Computed values

crystal; space group; case; functional; theoretical smallest direct gap [eV]; hole mass (harmonic mean over directions) [m_e]
C14H4Br10; P-1; under 2 GPa; HSE06+D3; 3.674; 1.912